Computed values

## gas-phase reaction SiH3Br → SiHBr + H2
optB88-vdW//PBE0-D3(BJ) results
remark: the same calculation in ωB97M-V missed its lab check on main-group barriers
enthalpy barrier at 298 K for one step: 231.7 kJ mol⁻¹

## adsorbate-free W(110), N atom (in C8H24N4Ta; bonded to 2 C and Ta) of reacted Ta(NMe2)5 (split into C8H24N4Ta (on W) and C2H6N (on W)), surface coverage 0.88 nm⁻²
PBEsol ΔSCF on r²SCAN+rVV10 geometries results
remark: its lab check passed, but had no case like this; other products may be lower; the hole is probably overscreened in this small cell; a charge-transfer final state, so the main line may lie higher
N 1s binding energy (referenced to the Fermi level, calibrated to one measured line): 398.24 eV

## aqueous cleavage of the Si-O bond of Si((CH2)3NH2)(OH)2-OSiH3 (a cluster model of a low-k film or a silane's monolayer) by HF with H3O⁺, with 3 extra water molecules treated explicitly, 1 mol L⁻¹ preassembled etchant, via an associative pathway
PBE0-D3(BJ)/SMD//B3LYP-D4 results
remark: this method missed its lab check; the change with temperature is unreliable
log10 of the pseudo-first-order Eyring rate constant per bond in s⁻¹ at 80 °C and 1 mol/L preassociated etchant: 5.6

## Al(CH3CH(CH2)CH3) adsorbed on Al-terminated Al3Ti(110)
rev-vdW-DF2 results
remark: this method missed its lab check
formation energy (reference species: Al(s), CH$_4$(g), H$_2$(g)): 1.78 eV